Computed values

| compound | space group | case | theory | remark | result |
|---|---|---|---|---|---|
| TiBr3Cl | P2 | - | vdW-DF-cx | doubtful | effective mass of electrons 2.42 m0 |
| GaAlPSb | R3m | Sn substituting for Al, 1 in 7 | PBE | - | DOS within ~0.4 eV of E_F 0.126 states/eV per atom |
| rhombohedral SnGeSeTe | R3m | substitutional I on the Se site, 14.3% I substitution | r2SCAN+rVV10 | - | theoretical maximum bandgap in the neighbourhood of the Fermi energy 0.355 eV; theoretical E_LUMO − E_HOMO 0.000 eV |
| orthorhombic SrCaVTaO₆ | Pmmm | - | PBEsol | - | net spin moment 0.19 Bohr magnetons per atom |
| 2H-molybdenum disulfide | P6₃/mmc | neutral Mo vacancy, 24-site supercell | LDA | doubtful: the moment doesn't fit the electron count, so bands are partly filled on this k-mesh | total magnetization of the cell 1.619 μB; highest spin moment of any atom 0.179 μB |
| WC-type niobium nitride | - | (11-20) slab, 8.9 Å thick film | PBEsol | - | DOS within ~0.2 eV of E_F 0.558 states/eV per atom |
| wurtzite magnesium telluride | - | substitutional I on the Te site, (0001)-oriented, in-plane biaxial strain of -0.5%, 1 of 18 sites doped | SCAN | doubtful | total magnetization of the cell 0.239 μB; highest spin moment of any atom 0.005 μB |
| orthorhombic LaScAl₂O₆ | Imm2 | (100) slab, 10.7 Å thick film | PBE | doubtful: the cells may differ in a second way, such as a distortion that only some of them made, so their differences needn't come from the stated change | ionization potential (IP) 5.54 eV |
| hexagonal TaNbN₂ | P-6m2 | (11-20) slab, 5.9 Å thick film | PBE | doubtful: it includes the strain energy of another functional's geometry | surface formation energy 3.12 J m⁻² |
| rhombohedral AgAl | R-3m | neutral Ag vacancy, 32-site supercell | LDA | - | DOS within ~0.4 eV of E_F 0.349 states/eV per atom |
| double perovskite LiBa2ReO6 | Fm-3m | (110) surface, 8.6 Å film | PBEsol | - | mean nearest-neighbour distance 2.054 Å; vertical distance between the film's topmost and bottommost nuclei 8.291 Å; shortest interatomic contact 1.787 Å |
| trigonal CaMgTe₂ | P3m1 | (11-20) slab, 4.7 Å thick film | PBEsol | - | E_vac − E_CBM 2.98 eV |
| monoclinic SiGe | C2/c | neutral Ge vacancy, Ge-rich environment, 32 atoms per supercell | AM05 | doubtful: it includes the strain energy of another functional's geometry | energy of formation 1.55 eV |
| CdGeN2 | R3m | (11-20) surface, 10.0 Å film | SevenNet-l3i5 (machine-learned potential) | - | surface formation energy 0.46 J m⁻² |
| Bi₄Sb₂Se₉ | - | nanosheet | PBEsol | - | formation enthalpy -0.32 eV/atom |
| orthorhombic HfZrTi₂O₈ | Cmm2 | neutral interstitial H, 24-site supercell | PBE+U | doubtful | total magnetization of the cell 1 μB; highest spin moment of any atom 0.553 μB |
| trigonal MoSSe | P-3m1 | neutral Se vacancy, 24-site supercell | r2SCAN+D3(BJ) | - | theoretical E_LUMO − E_HOMO 0.089 eV |
| InAlSTe₂ | - | nanosheet | WC | - | DOS within ~0.4 eV of E_F 0.305 states/eV per atom |
| monoclinic AgAsO₂ | C2 | (001) slab, 6.3 Å thick film | AM05 | - | ionization potential (IP) 5.04 eV |
| orthorhombic TiVGe₄ | F222 | - | r2SCAN | - | volume per atom 15.1 Å^3/atom |
| NiCuAl | F-43m | (110) surface, 7.9 Å film | PBE | - | surface formation energy 1.24 J m⁻² |
| hexagonal PbZnTe₂ | P6₃mc | nanosheet, 1 layer thick | LDA | - | formation enthalpy -0.12 eV/atom |
| Au2BiSbTe4 | P1 | - | PBE | - | cell parameter a 4.690 Å; cell parameter along the b axis 7.699 Å; c 14.68 Å |
| rhombohedral GaAl₃P₃As | R3m | (11-20) slab, 9.7 Å thick film | LDA | - | surface formation energy 1.00 J m⁻² |